First-principles data

| Compound | Symmetry | Method | Lowest ω_opt(Γ) (< 0 if imaginary) [cm^-1] |
|---|---|---|---|
| Rh2Co2PtAl5 | C2/m | PET-OMat-S (machine-learned potential) | 98.43 |